First-principles data

Calculations on As1 Co2 O6 Ta1 (R3̄) with r2SCAN+U+rVV10 yield an E_exfol of 18.9 meV/Å^2.